Relaxed structures from a DFT study of C on an inner site of N in free-standing monolayer WSi2N4

They can include metastable forms and reference structures, such as a clean host or a free molecule. Learned potentials proposed many of the starting structures, and made any amorphous part.

A slab (CN143Si72W36, charge +2, net moment 1 μB), relaxed in r2SCAN+rVV10:
252
Lattice="17.354 0 0 -8.677 15.029 0 0 0 23" pbc="T T F"
N 1.448 0.834 8.012
N 4.34 0.834 8.011
N 7.231 0.835 8.012
N 10.123 0.835 8.015
N 13.014 0.834 8.013
N 15.905 0.834 8.009
N 0 3.342 8.01
N 2.891 3.34 8.016
N 5.784 3.34 8.016
N 8.677 3.34 8.014
N 11.57 3.34 8.014
N 14.463 3.339 8.02
N -1.446 5.847 8.011
N 1.446 5.847 8.014
N 4.338 5.844 8.015
N 7.23 5.845 8.013
N 10.123 5.845 8.015
N 13.016 5.844 8.015
N 5.784 8.35 8.015
N 8.677 8.35 8.014
N 11.569 8.35 8.013
N -2.892 8.35 8.015
N 0 8.351 8.013
N 2.892 8.35 8.013
N -4.338 10.854 8.013
N -1.446 10.854 8.012
N 1.446 10.854 8.014
N 4.338 10.854 8.014
N 7.23 10.855 8.014
N 10.123 10.855 8.016
N -5.783 13.358 8.01
N -2.892 13.359 8.015
N 0 13.359 8.013
N 2.891 13.358 8.012
N 5.783 13.358 8.014
N 8.676 13.36 8.018
Si -0.001 1.67 8.485
Si 2.893 1.669 8.492
Si 5.784 1.669 8.49
Si 8.677 1.67 8.49
Si 11.57 1.669 8.491
Si 14.462 1.667 8.496
Si -1.444 4.176 8.494
Si 1.444 4.175 8.494
Si 4.337 4.174 8.493
Si 7.23 4.175 8.49
Si 10.124 4.174 8.49
Si 13.016 4.174 8.492
Si -2.892 6.68 8.491
Si 0 6.68 8.49
Si 2.891 6.68 8.49
Si 5.784 6.679 8.49
Si 8.676 6.68 8.49
Si 11.57 6.68 8.49
Si -4.339 9.185 8.49
Si -1.446 9.185 8.49
Si 1.446 9.184 8.49
Si 4.338 9.185 8.49
Si 7.231 9.185 8.49
Si 10.123 9.185 8.49
Si -5.784 11.69 8.49
Si -2.892 11.689 8.489
Si -0.001 11.689 8.49
Si 2.892 11.69 8.49
Si 5.784 11.69 8.49
Si 8.676 11.691 8.492
Si -7.229 14.194 8.492
Si -4.338 14.194 8.49
Si -1.446 14.194 8.49
Si 1.446 14.194 8.49
Si 4.337 14.194 8.49
Si 7.229 14.196 8.496
N -0.006 1.67 10.222
N 2.906 1.665 10.233
N 5.789 1.665 10.234
N 8.674 1.669 10.233
N 11.568 1.671 10.234
N 14.453 1.654 10.236
N -1.44 4.195 10.234
N 1.446 4.183 10.235
N 4.336 4.176 10.235
N 7.232 4.177 10.233
N 10.124 4.172 10.233
N 13.011 4.175 10.235
N -2.891 6.68 10.234
N -0.004 6.685 10.234
N 2.894 6.686 10.234
N 5.786 6.677 10.233
N 8.674 6.68 10.233
N 11.571 6.683 10.233
N -4.341 9.185 10.233
N -1.444 9.189 10.233
N 1.447 9.184 10.233
N 4.335 9.185 10.233
N 7.232 9.187 10.234
N 10.124 9.181 10.233
N -5.78 11.69 10.234
N -2.889 11.686 10.233
N -0.003 11.69 10.233
N 2.892 11.691 10.233
N 5.783 11.685 10.234
N 8.673 11.689 10.235
N -7.214 14.185 10.232
N -4.338 14.192 10.235
N -1.443 14.196 10.233
N 1.446 14.19 10.233
N 4.33 14.192 10.234
N 7.221 14.195 10.237
W 0.008 0 11.478
W 2.895 -0.001 11.481
W 8.679 -0.001 11.479
W 11.565 0 11.48
W -1.446 2.509 11.48
W 1.447 2.501 11.476
W 4.343 2.503 11.479
W 7.231 2.505 11.479
W 10.12 2.502 11.479
W 13.015 2.503 11.48
W -2.893 5.011 11.479
W 0 5.019 11.481
W 2.889 5.015 11.479
W 5.785 5.008 11.479
W 8.678 5.01 11.479
W 11.569 5.011 11.479
W -4.338 7.517 11.479
W -1.448 7.52 11.48
W 1.447 7.516 11.48
W 4.34 7.517 11.479
W 7.229 7.516 11.479
W 10.122 7.513 11.479
W -5.785 10.02 11.479
W -2.891 10.019 11.479
W 0.001 10.022 11.48
W 2.89 10.021 11.48
W 5.782 10.017 11.479
W 8.679 10.02 11.479
W -7.229 12.521 11.479
W -4.333 12.522 11.479
W -1.447 12.525 11.48
W 1.443 12.522 11.48
W 4.338 12.522 11.48
W 7.226 12.526 11.48
W -2.889 15.026 11.48
W 5.772 15.022 11.482
C -0.012 1.671 12.711
N 2.9 1.671 12.726
N 5.79 1.665 12.724
N 8.674 1.67 12.725
N 11.567 1.672 12.724
N 14.455 1.662 12.726
N -1.445 4.187 12.727
N 1.449 4.177 12.725
N 4.335 4.176 12.722
N 7.232 4.177 12.724
N 10.124 4.172 12.724
N 13.011 4.176 12.723
N -2.892 6.68 12.724
N -0.004 6.686 12.726
N 2.895 6.686 12.724
N 5.786 6.677 12.724
N 8.674 6.68 12.725
N 11.571 6.683 12.724
N -4.342 9.185 12.725
N -1.444 9.189 12.726
N 1.447 9.184 12.726
N 4.335 9.185 12.725
N 7.232 9.187 12.724
N 10.124 9.181 12.724
N -5.78 11.689 12.724
N -2.889 11.686 12.726
N -0.003 11.69 12.727
N 2.892 11.691 12.726
N 5.783 11.683 12.725
N 8.673 11.688 12.723
N -7.223 14.187 12.728
N -4.338 14.192 12.725
N -1.443 14.195 12.726
N 1.445 14.19 12.726
N 4.329 14.191 12.727
N 7.228 14.193 12.724
Si -0.002 1.67 14.503
Si 2.886 1.666 14.473
Si 5.784 1.669 14.468
Si 8.676 1.67 14.469
Si 11.57 1.669 14.468
Si 14.467 1.665 14.473
Si -1.44 4.172 14.473
Si 1.439 4.171 14.471
Si 4.334 4.173 14.466
Si 7.23 4.175 14.468
Si 10.124 4.174 14.468
Si 13.018 4.173 14.467
Si -2.891 6.679 14.468
Si -0.001 6.68 14.471
Si 2.891 6.679 14.469
Si 5.784 6.679 14.468
Si 8.676 6.68 14.468
Si 11.57 6.679 14.468
Si -4.339 9.185 14.468
Si -1.446 9.185 14.47
Si 1.446 9.184 14.47
Si 4.338 9.185 14.469
Si 7.231 9.186 14.468
Si 10.123 9.185 14.468
Si -5.784 11.691 14.468
Si -2.892 11.689 14.47
Si -0.001 11.689 14.47
Si 2.892 11.69 14.47
Si 5.784 11.69 14.469
Si 8.676 11.693 14.467
Si -7.23 14.201 14.474
Si -4.339 14.194 14.47
Si -1.446 14.194 14.47
Si 1.446 14.194 14.47
Si 4.337 14.194 14.472
Si 7.23 14.202 14.471
N 4.341 0.834 14.944
N 7.231 0.835 14.945
N 10.122 0.835 14.944
N 13.012 0.834 14.945
N 2.891 3.339 14.944
N 5.784 3.34 14.941
N 8.677 3.34 14.944
N 11.57 3.34 14.944
N 14.462 3.339 14.942
N -1.447 5.848 14.946
N 1.447 5.847 14.942
N 4.338 5.844 14.942
N 7.23 5.845 14.944
N 10.123 5.845 14.943
N 13.016 5.844 14.943
N 2.892 8.35 14.945
N 5.785 8.349 14.942
N 8.677 8.35 14.944
N 11.569 8.349 14.945
N -2.893 8.35 14.943
N 0 8.351 14.946
N -4.338 10.854 14.944
N -1.446 10.854 14.947
N 1.446 10.854 14.945
N 4.338 10.854 14.945
N 7.231 10.855 14.944
N 10.123 10.855 14.941
N -5.782 13.357 14.946
N -2.892 13.359 14.944
N 0 13.359 14.946
N 2.89 13.358 14.948
N 5.782 13.357 14.943
N 8.676 13.36 14.943
N 1.459 0.827 14.988
N 15.893 0.827 14.991
N 0 3.356 14.989

A slab (CN143Si72W36, charge +1), relaxed in r2SCAN+rVV10:
252
Lattice="17.354 0 0 -8.677 15.029 0 0 0 23" pbc="T T F"
N 1.448 0.834 8.008
N 4.34 0.834 8.008
N 7.231 0.835 8.009
N 10.122 0.835 8.01
N 13.013 0.834 8.009
N 15.905 0.834 8.008
N 0 3.343 8.007
N 2.891 3.339 8.015
N 5.784 3.34 8.011
N 8.677 3.34 8.01
N 11.57 3.34 8.011
N 14.463 3.339 8.015
N -1.446 5.847 8.009
N 1.446 5.847 8.008
N 4.338 5.844 8.011
N 7.23 5.845 8.01
N 10.123 5.845 8.01
N 13.016 5.844 8.011
N 5.784 8.35 8.01
N 8.677 8.35 8.01
N 11.569 8.35 8.01
N -2.892 8.35 8.009
N 0 8.351 8.009
N 2.892 8.35 8.009
N -4.338 10.854 8.009
N -1.446 10.855 8.009
N 1.446 10.855 8.008
N 4.338 10.854 8.009
N 7.231 10.855 8.011
N 10.123 10.855 8.011
N -5.783 13.358 8.008
N -2.891 13.359 8.009
N 0 13.359 8.009
N 2.891 13.359 8.009
N 5.783 13.358 8.008
N 8.677 13.36 8.015
Si 0 1.67 8.491
Si 2.892 1.668 8.5
Si 5.784 1.669 8.494
Si 8.677 1.67 8.494
Si 11.57 1.669 8.494
Si 14.462 1.668 8.5
Si -1.445 4.176 8.5
Si 1.444 4.176 8.5
Si 4.336 4.174 8.496
Si 7.23 4.174 8.494
Si 10.123 4.174 8.494
Si 13.017 4.174 8.496
Si -2.891 6.68 8.494
Si 0 6.68 8.494
Si 2.891 6.68 8.494
Si 5.784 6.679 8.494
Si 8.677 6.68 8.494
Si 11.57 6.679 8.494
Si -4.338 9.185 8.494
Si -1.446 9.185 8.493
Si 1.446 9.185 8.493
Si 4.338 9.185 8.494
Si 7.231 9.185 8.494
Si 10.123 9.185 8.494
Si -5.784 11.69 8.494
Si -2.892 11.689 8.493
Si 0 11.689 8.493
Si 2.892 11.689 8.493
Si 5.784 11.69 8.494
Si 8.677 11.692 8.496
Si -7.229 14.195 8.5
Si -4.338 14.194 8.494
Si -1.446 14.194 8.493
Si 1.446 14.194 8.493
Si 4.338 14.194 8.494
Si 7.229 14.195 8.5
N 0 1.67 10.223
N 2.904 1.659 10.236
N 5.788 1.668 10.234
N 8.677 1.669 10.232
N 11.566 1.668 10.234
N 14.45 1.659 10.236
N -1.442 4.19 10.235
N 1.442 4.19 10.236
N 4.339 4.175 10.235
N 7.231 4.175 10.233
N 10.123 4.175 10.233
N 13.015 4.175 10.235
N -2.892 6.684 10.234
N 0 6.687 10.234
N 2.892 6.684 10.234
N 5.784 6.68 10.233
N 8.677 6.68 10.232
N 11.569 6.68 10.233
N -4.338 9.185 10.232
N -1.446 9.187 10.232
N 1.446 9.187 10.232
N 4.337 9.185 10.232
N 7.23 9.184 10.233
N 10.123 9.184 10.233
N -5.781 11.688 10.234
N -2.89 11.688 10.232
N 0 11.689 10.232
N 2.89 11.688 10.232
N 5.781 11.688 10.234
N 8.677 11.689 10.235
N -7.216 14.19 10.235
N -4.333 14.191 10.234
N -1.444 14.193 10.232
N 1.444 14.193 10.232
N 4.332 14.191 10.234
N 7.215 14.19 10.236
W 0 0.001 11.479
W -1.446 2.505 11.479
W 1.445 2.505 11.479
W 4.341 2.502 11.479
W 7.232 2.504 11.478
W 10.121 2.504 11.478
W 13.012 2.502 11.479
W -2.891 5.014 11.479
W 0 5.019 11.481
W 2.891 5.014 11.479
W 5.784 5.009 11.478
W 8.677 5.01 11.478
W 11.57 5.009 11.478
W -4.339 7.516 11.478
W -1.446 7.519 11.479
W 1.446 7.519 11.479
W 4.338 7.516 11.478
W 7.23 7.515 11.478
W 10.123 7.515 11.478
W -5.783 10.018 11.478
W -2.891 10.02 11.479
W 0 10.021 11.479
W 2.891 10.02 11.479
W 5.783 10.019 11.478
W 8.677 10.02 11.478
W -7.227 12.523 11.479
W -4.335 12.522 11.479
W -1.445 12.523 11.479
W 1.444 12.523 11.479
W 4.334 12.522 11.479
W 7.226 12.523 11.479
W -5.777 15.025 11.481
W -2.889 15.027 11.479
W 0 15.027 11.479
W 2.888 15.027 11.479
W 5.777 15.025 11.481
C 0 1.67 12.708
N 2.9 1.666 12.725
N 5.789 1.669 12.723
N 8.677 1.669 12.724
N 11.565 1.669 12.723
N 14.454 1.666 12.725
N -1.447 4.183 12.725
N 1.446 4.184 12.725
N 4.339 4.175 12.722
N 7.231 4.175 12.724
N 10.123 4.175 12.724
N 13.015 4.175 12.722
N -2.893 6.684 12.723
N 0 6.688 12.725
N 2.893 6.684 12.723
N 5.785 6.68 12.724
N 8.677 6.68 12.724
N 11.569 6.68 12.723
N -4.338 9.185 12.724
N -1.446 9.187 12.725
N 1.446 9.187 12.725
N 4.338 9.185 12.724
N 7.23 9.184 12.723
N 10.123 9.184 12.723
N -5.781 11.686 12.723
N -2.89 11.688 12.725
N 0 11.689 12.726
N 2.89 11.688 12.726
N 5.781 11.687 12.723
N 8.677 11.689 12.722
N -7.224 14.19 12.725
N -4.332 14.19 12.725
N -1.444 14.193 12.726
N 1.444 14.193 12.726
N 4.331 14.19 12.725
N 7.223 14.19 12.725
Si 0 1.67 14.494
Si 2.885 1.666 14.467
Si 5.783 1.669 14.463
Si 8.677 1.67 14.464
Si 11.57 1.669 14.463
Si 14.468 1.666 14.467
Si -1.439 4.171 14.467
Si 1.439 4.171 14.467
Si 4.334 4.173 14.462
Si 7.23 4.174 14.463
Si 10.124 4.174 14.463
Si 13.019 4.172 14.461
Si -2.891 6.679 14.463
Si 0 6.68 14.465
Si 2.891 6.679 14.463
Si 5.783 6.679 14.463
Si 8.677 6.68 14.463
Si 11.57 6.679 14.463
Si -4.339 9.185 14.464
Si -1.446 9.185 14.465
Si 1.446 9.185 14.465
Si 4.338 9.185 14.464
Si 7.231 9.186 14.463
Si 10.123 9.186 14.463
Si -5.785 11.691 14.463
Si -2.892 11.689 14.465
Si 0 11.689 14.465
Si 2.892 11.69 14.465
Si 5.784 11.691 14.463
Si 8.677 11.694 14.461
Si -7.231 14.202 14.467
Si -4.339 14.194 14.466
Si -1.446 14.194 14.465
Si 1.446 14.194 14.465
Si 4.338 14.194 14.466
Si 7.23 14.202 14.466
N 4.342 0.834 14.947
N 7.231 0.835 14.948
N 10.122 0.835 14.948
N 13.012 0.834 14.947
N 2.891 3.339 14.945
N 5.784 3.34 14.945
N 8.677 3.34 14.946
N 11.57 3.34 14.945
N 14.462 3.339 14.946
N -1.447 5.848 14.947
N 1.447 5.848 14.947
N 4.338 5.844 14.945
N 7.231 5.845 14.947
N 10.123 5.845 14.946
N 13.016 5.844 14.945
N 5.785 8.349 14.946
N 8.677 8.35 14.946
N 11.569 8.349 14.946
N -2.893 8.35 14.947
N 0 8.351 14.949
N 2.892 8.35 14.947
N -4.338 10.854 14.947
N -1.446 10.855 14.949
N 1.446 10.855 14.949
N 4.338 10.854 14.947
N 7.231 10.855 14.945
N 10.123 10.855 14.945
N -5.782 13.357 14.947
N -2.891 13.358 14.949
N 0 13.359 14.949
N 2.89 13.358 14.949
N 5.782 13.357 14.947
N 8.677 13.361 14.945
N 1.46 0.827 14.992
N 15.893 0.827 14.993
N 0 3.356 14.992

A slab (CN143Si72W36, net moment 1 μB), relaxed in r2SCAN+rVV10:
252
Lattice="17.354 0 0 -8.677 15.029 0 0 0 23" pbc="T T F"
N 1.448 0.834 7.999
N 4.34 0.834 8
N 7.231 0.835 8.001
N 10.122 0.835 8.001
N 13.013 0.834 8
N 15.905 0.834 7.999
N 0 3.342 7.999
N 2.891 3.339 8.006
N 5.784 3.34 8.002
N 8.677 3.34 8.002
N 11.57 3.34 8.003
N 14.462 3.339 8.006
N -1.446 5.847 8
N 1.446 5.847 8
N 4.338 5.845 8.003
N 7.23 5.845 8.001
N 10.123 5.845 8.001
N 13.016 5.845 8.003
N 5.784 8.35 8.002
N 8.677 8.35 8.001
N 11.569 8.35 8.001
N -2.892 8.35 8.001
N 0 8.351 8.001
N 2.892 8.35 8.001
N -4.338 10.854 8.001
N -1.446 10.855 8
N 1.446 10.855 8.001
N 4.338 10.854 8.001
N 7.23 10.855 8.003
N 10.123 10.855 8.002
N -5.783 13.358 8
N -2.891 13.359 8.001
N 0 13.359 8.001
N 2.891 13.359 8.001
N 5.782 13.358 8
N 8.677 13.36 8.006
Si 0 1.67 8.492
Si 2.892 1.668 8.5
Si 5.784 1.669 8.494
Si 8.677 1.67 8.493
Si 11.57 1.669 8.494
Si 14.462 1.668 8.5
Si -1.445 4.176 8.5
Si 1.444 4.176 8.5
Si 4.336 4.174 8.496
Si 7.23 4.174 8.494
Si 10.124 4.174 8.494
Si 13.017 4.174 8.496
Si -2.891 6.68 8.494
Si 0 6.68 8.494
Si 2.891 6.68 8.494
Si 5.784 6.679 8.494
Si 8.677 6.68 8.493
Si 11.57 6.679 8.494
Si -4.338 9.185 8.493
Si -1.446 9.185 8.493
Si 1.446 9.185 8.493
Si 4.338 9.185 8.493
Si 7.23 9.185 8.494
Si 10.123 9.185 8.494
Si -5.784 11.691 8.494
Si -2.892 11.689 8.493
Si 0 11.689 8.493
Si 2.892 11.689 8.493
Si 5.784 11.691 8.494
Si 8.677 11.692 8.496
Si -7.229 14.195 8.5
Si -4.339 14.194 8.494
Si -1.446 14.194 8.493
Si 1.446 14.194 8.493
Si 4.338 14.194 8.494
Si 7.229 14.195 8.5
N 0 1.67 10.219
N 2.903 1.659 10.23
N 5.787 1.668 10.229
N 8.677 1.669 10.228
N 11.566 1.668 10.229
N 14.45 1.659 10.23
N -1.443 4.19 10.23
N 1.442 4.19 10.23
N 4.339 4.175 10.23
N 7.231 4.175 10.228
N 10.123 4.175 10.228
N 13.015 4.175 10.23
N -2.893 6.683 10.229
N 0 6.686 10.229
N 2.892 6.683 10.229
N 5.784 6.68 10.228
N 8.677 6.68 10.228
N 11.569 6.68 10.228
N -4.338 9.185 10.228
N -1.446 9.187 10.228
N 1.446 9.187 10.228
N 4.337 9.185 10.228
N 7.23 9.184 10.228
N 10.123 9.184 10.228
N -5.782 11.688 10.229
N -2.89 11.689 10.228
N 0 11.689 10.228
N 2.89 11.689 10.228
N 5.781 11.688 10.229
N 8.677 11.689 10.23
N -7.216 14.19 10.23
N -4.333 14.191 10.229
N -1.445 14.193 10.228
N 1.444 14.193 10.228
N 4.333 14.191 10.23
N 7.216 14.19 10.23
W 0 0.001 11.478
W 8.677 -0.001 11.477
W -1.446 2.505 11.478
W 1.445 2.505 11.478
W 4.341 2.502 11.477
W 7.232 2.504 11.477
W 10.122 2.504 11.477
W 13.013 2.502 11.478
W -2.891 5.013 11.477
W 0 5.017 11.48
W 2.891 5.013 11.478
W 5.784 5.009 11.477
W 8.677 5.01 11.477
W 11.57 5.009 11.477
W -4.339 7.516 11.477
W -1.446 7.518 11.478
W 1.446 7.518 11.478
W 4.338 7.516 11.477
W 7.23 7.515 11.477
W 10.123 7.515 11.477
W -5.784 10.019 11.477
W -2.892 10.02 11.477
W 0 10.021 11.478
W 2.891 10.02 11.478
W 5.783 10.019 11.477
W 8.677 10.02 11.477
W -7.228 12.524 11.477
W -4.336 12.523 11.478
W -1.445 12.524 11.478
W 1.445 12.524 11.478
W 4.335 12.523 11.478
W 7.227 12.524 11.477
W -5.779 15.026 11.48
W -2.89 15.027 11.478
W 2.889 15.027 11.478
W 5.778 15.026 11.48
C 0 1.67 12.713
N 2.899 1.666 12.728
N 5.788 1.669 12.725
N 8.677 1.67 12.726
N 11.565 1.669 12.725
N 14.454 1.666 12.728
N -1.447 4.183 12.728
N 1.446 4.183 12.728
N 4.339 4.175 12.724
N 7.231 4.175 12.725
N 10.122 4.175 12.725
N 13.014 4.176 12.724
N -2.893 6.684 12.725
N 0 6.687 12.727
N 2.893 6.684 12.725
N 5.785 6.68 12.725
N 8.677 6.68 12.725
N 11.569 6.68 12.725
N -4.338 9.185 12.726
N -1.446 9.187 12.727
N 1.446 9.187 12.727
N 4.338 9.185 12.726
N 7.23 9.184 12.725
N 10.123 9.184 12.725
N -5.782 11.687 12.725
N -2.89 11.688 12.727
N 0 11.689 12.727
N 2.89 11.688 12.727
N 5.781 11.687 12.725
N 8.677 11.688 12.724
N -7.224 14.19 12.728
N -4.333 14.191 12.727
N -1.444 14.193 12.727
N 1.444 14.193 12.727
N 4.332 14.191 12.727
N 7.224 14.19 12.728
Si 0 1.67 14.494
Si 2.885 1.665 14.465
Si 5.783 1.669 14.461
Si 8.677 1.67 14.461
Si 11.571 1.669 14.461
Si 14.469 1.665 14.465
Si -1.439 4.171 14.465
Si 1.438 4.171 14.465
Si 4.334 4.172 14.459
Si 7.229 4.174 14.46
Si 10.124 4.174 14.46
Si 13.02 4.172 14.459
Si -2.891 6.679 14.461
Si 0 6.679 14.464
Si 2.89 6.679 14.461
Si 5.783 6.679 14.46
Si 8.677 6.68 14.461
Si 11.57 6.679 14.46
Si -4.338 9.185 14.461
Si -1.446 9.184 14.463
Si 1.446 9.184 14.463
Si 4.338 9.185 14.461
Si 7.231 9.186 14.461
Si 10.123 9.186 14.46
Si -5.785 11.691 14.461
Si -2.893 11.689 14.463
Si 0 11.689 14.463
Si 2.892 11.689 14.463
Si 5.784 11.691 14.461
Si 8.677 11.694 14.459
Si -7.231 14.203 14.465
Si -4.339 14.194 14.464
Si -1.447 14.194 14.463
Si 1.446 14.194 14.463
Si 4.339 14.194 14.464
Si 7.23 14.203 14.465
N 1.46 0.827 15.001
N 4.342 0.834 14.953
N 7.231 0.835 14.953
N 10.122 0.835 14.953
N 13.012 0.834 14.953
N 15.893 0.827 15.001
N 2.891 3.339 14.952
N 5.784 3.34 14.951
N 8.677 3.34 14.952
N 11.57 3.34 14.951
N 14.462 3.34 14.952
N 0 3.357 15.001
N -1.447 5.848 14.953
N 1.447 5.849 14.953
N 4.338 5.844 14.951
N 7.231 5.845 14.952
N 10.123 5.845 14.952
N 13.016 5.844 14.951
N 5.785 8.35 14.952
N 8.677 8.35 14.952
N 11.569 8.35 14.952
N -2.893 8.35 14.953
N 0 8.352 14.954
N 2.893 8.35 14.953
N -4.338 10.854 14.953
N -1.446 10.855 14.954
N 1.446 10.855 14.954
N 4.338 10.854 14.953
N 7.231 10.855 14.951
N 10.123 10.855 14.951
N -5.782 13.357 14.953
N -2.891 13.358 14.954
N 0 13.359 14.954
N 2.89 13.358 14.955
N 5.782 13.356 14.953
N 8.677 13.36 14.952

A slab (CN143Si72W36, net moment 1 μB), relaxed in HSE06:
252
Lattice="17.3367 0 0 -8.6683 15.014 0 0 0 23" pbc="T T F"
N 1.447 0.833 8.008
N 4.336 0.833 8.008
N 7.224 0.834 8.01
N 10.112 0.834 8.01
N 13 0.833 8.009
N 15.89 0.833 8.008
N 0 3.339 8.008
N 2.888 3.336 8.015
N 5.778 3.336 8.011
N 8.668 3.336 8.01
N 11.558 3.336 8.011
N 14.448 3.336 8.014
N -1.445 5.841 8.008
N 1.445 5.841 8.008
N 4.334 5.839 8.011
N 7.223 5.839 8.01
N 10.113 5.839 8.01
N 13.003 5.839 8.011
N -2.889 8.342 8.009
N 0 8.342 8.009
N 2.889 8.342 8.01
N 5.779 8.341 8.01
N 8.668 8.341 8.01
N 11.558 8.341 8.01
N -4.334 10.843 8.009
N -1.445 10.844 8.009
N 1.444 10.844 8.009
N 4.333 10.843 8.01
N 7.223 10.844 8.011
N 10.113 10.844 8.011
N -5.777 13.345 8.008
N -2.888 13.345 8.009
N 0 13.345 8.009
N 2.888 13.345 8.009
N 5.777 13.345 8.008
N 8.668 13.347 8.015
Si 0 1.668 8.501
Si 2.889 1.666 8.509
Si 5.778 1.667 8.503
Si 8.668 1.668 8.502
Si 11.558 1.667 8.503
Si 14.447 1.666 8.508
Si -1.443 4.172 8.508
Si 1.443 4.172 8.509
Si 4.332 4.17 8.505
Si 7.223 4.17 8.503
Si 10.114 4.17 8.503
Si 13.004 4.169 8.505
Si -2.888 6.673 8.502
Si 0 6.673 8.503
Si 2.888 6.673 8.503
Si 5.778 6.673 8.502
Si 8.668 6.673 8.502
Si 11.558 6.673 8.502
Si -4.334 9.175 8.502
Si -1.445 9.176 8.502
Si 1.445 9.176 8.502
Si 4.334 9.175 8.502
Si 7.223 9.176 8.502
Si 10.113 9.176 8.502
Si -5.778 11.679 8.502
Si -2.889 11.678 8.502
Si 0 11.678 8.501
Si 2.889 11.678 8.502
Si 5.778 11.679 8.503
Si 8.668 11.68 8.505
Si -7.222 14.181 8.508
Si -4.334 14.18 8.503
Si -1.445 14.18 8.502
Si 1.444 14.18 8.502
Si 4.334 14.18 8.503
Si 7.222 14.181 8.509
N 0 1.668 10.228
N 2.901 1.657 10.239
N 5.782 1.666 10.237
N 8.668 1.667 10.237
N 11.554 1.666 10.238
N 14.435 1.657 10.239
N -1.441 4.186 10.239
N 1.441 4.186 10.239
N 4.335 4.171 10.239
N 7.224 4.17 10.237
N 10.112 4.17 10.237
N 13.001 4.171 10.239
N -2.89 6.677 10.237
N 0 6.679 10.238
N 2.889 6.677 10.237
N 5.779 6.673 10.237
N 8.668 6.673 10.236
N 11.558 6.673 10.237
N -4.333 9.176 10.236
N -1.444 9.178 10.236
N 1.444 9.178 10.236
N 4.333 9.176 10.236
N 7.223 9.175 10.236
N 10.113 9.175 10.236
N -5.776 11.676 10.237
N -2.887 11.677 10.236
N 0 11.678 10.236
N 2.887 11.677 10.236
N 5.775 11.676 10.237
N 8.668 11.677 10.238
N -7.208 14.176 10.239
N -4.329 14.177 10.238
N -1.443 14.178 10.236
N 1.443 14.178 10.237
N 4.328 14.177 10.238
N 7.208 14.176 10.239
W 0 0 11.476
W 8.668 -0.001 11.477
W -1.445 2.502 11.477
W 1.445 2.502 11.477
W 4.337 2.5 11.477
W 7.225 2.502 11.477
W 10.112 2.502 11.477
W 13 2.5 11.477
W -2.889 5.008 11.477
W 0 5.012 11.479
W 2.888 5.009 11.477
W 5.778 5.005 11.476
W 8.668 5.004 11.476
W 11.558 5.004 11.476
W -4.334 7.508 11.476
W -1.445 7.511 11.477
W 1.445 7.511 11.477
W 4.334 7.508 11.476
W 7.223 7.507 11.476
W 10.113 7.507 11.476
W -5.778 10.009 11.476
W -2.888 10.01 11.477
W 0 10.011 11.477
W 2.888 10.01 11.477
W 5.777 10.009 11.476
W 8.668 10.01 11.476
W -7.22 12.511 11.477
W -4.331 12.51 11.477
W -1.443 12.511 11.477
W 1.443 12.511 11.477
W 4.331 12.51 11.478
W 7.22 12.511 11.477
W -5.772 15.01 11.479
W -2.886 15.012 11.477
W 2.886 15.012 11.478
W 5.772 15.01 11.48
C 0 1.668 12.705
N 2.896 1.664 12.718
N 5.783 1.667 12.716
N 8.668 1.668 12.717
N 11.554 1.667 12.717
N 14.44 1.665 12.719
N -1.445 4.179 12.718
N 1.445 4.179 12.718
N 4.335 4.171 12.715
N 7.224 4.171 12.716
N 10.112 4.171 12.716
N 13.001 4.171 12.715
N -2.891 6.677 12.716
N 0 6.68 12.717
N 2.89 6.677 12.716
N 5.779 6.673 12.716
N 8.668 6.673 12.716
N 11.557 6.673 12.716
N -4.334 9.176 12.716
N -1.445 9.178 12.718
N 1.444 9.178 12.718
N 4.334 9.176 12.717
N 7.223 9.175 12.716
N 10.113 9.175 12.716
N -5.776 11.675 12.716
N -2.887 11.676 12.718
N 0 11.678 12.718
N 2.887 11.676 12.718
N 5.776 11.675 12.716
N 8.668 11.676 12.714
N -7.217 14.176 12.718
N -4.328 14.176 12.718
N -1.443 14.178 12.718
N 1.442 14.178 12.718
N 4.328 14.176 12.718
N 7.217 14.176 12.718
Si 4.33 4.168 14.45
Si 13.007 4.168 14.45
Si 8.668 11.683 14.449
Si 0 1.668 14.486
Si 2.882 1.664 14.455
Si 5.777 1.667 14.451
Si 8.668 1.668 14.452
Si 11.559 1.667 14.452
Si 14.455 1.664 14.456
Si -1.437 4.166 14.455
Si 1.437 4.166 14.455
Si 7.222 4.17 14.451
Si 10.114 4.17 14.451
Si -2.888 6.672 14.451
Si 0 6.672 14.454
Si 2.888 6.672 14.451
Si 5.778 6.672 14.451
Si 8.668 6.673 14.451
Si 11.559 6.672 14.451
Si -4.334 9.175 14.451
Si -1.445 9.175 14.453
Si 1.445 9.175 14.453
Si 4.334 9.175 14.452
Si 7.224 9.177 14.451
Si 10.113 9.176 14.45
Si -5.779 11.679 14.451
Si -2.89 11.678 14.453
Si 0 11.678 14.453
Si 2.889 11.678 14.453
Si 5.779 11.68 14.451
Si -7.223 14.189 14.455
Si -4.335 14.18 14.454
Si -1.445 14.18 14.453
Si 1.445 14.18 14.453
Si 4.334 14.18 14.454
Si 7.223 14.189 14.455
N 4.337 0.833 14.943
N 7.224 0.834 14.944
N 10.112 0.834 14.944
N 12.999 0.833 14.944
N 2.889 3.336 14.941
N 5.778 3.336 14.941
N 8.668 3.337 14.943
N 11.558 3.336 14.942
N 14.448 3.336 14.942
N -1.446 5.842 14.943
N 1.446 5.842 14.943
N 4.334 5.838 14.941
N 7.223 5.839 14.942
N 10.113 5.839 14.942
N 13.003 5.838 14.941
N -2.89 8.342 14.943
N 0 8.343 14.944
N 2.89 8.342 14.943
N 5.779 8.341 14.942
N 8.668 8.341 14.942
N 11.557 8.341 14.942
N -4.334 10.843 14.943
N -1.445 10.844 14.945
N 1.444 10.844 14.945
N 4.334 10.843 14.944
N 7.224 10.844 14.941
N 10.113 10.844 14.941
N -5.777 13.343 14.943
N -2.888 13.345 14.945
N 0 13.346 14.945
N 2.888 13.345 14.945
N 5.776 13.343 14.944
N 8.668 13.347 14.942
N 1.459 0.826 14.992
N 15.877 0.826 14.992
N 0 3.354 14.992
